HfC(110) covered by Mo(110) by r2SCAN+rVV10 => work of separation (WoS) 4.91 J m⁻², work of adhesion (lesser of the work of separation and twice the metal surface energy) 4.91 J m⁻², Young–Dupré contact angle 62.8 °, metal–substrate distance 1.78 Å
cubic NbN(100) grown on hexagonal GaS(0001) by r2SCAN+rVV10 => shortest distance across the interface 2.78 Å, dipole-induced potential shift at the interface -0.928 eV
rhombohedral ZnSnF₆(011̄2) on top of orthorhombic Ge₂ON₂(110) by r2SCAN+rVV10 with HSE06 band edges => VBO (ZnSnF₆ relative to Ge₂ON₂) -2.37 eV, CBO (ZnSnF₆ relative to Ge₂ON₂) -0.504 eV
P4/nmm LaOF(100) on Pm-3m BaSnO3(100), fit 4 by r2SCAN+rVV10 with HSE06 band edges => VBO (LaOF relative to BaSnO₃) -0.180 eV, CBO (LaOF relative to BaSnO₃) 3.63 eV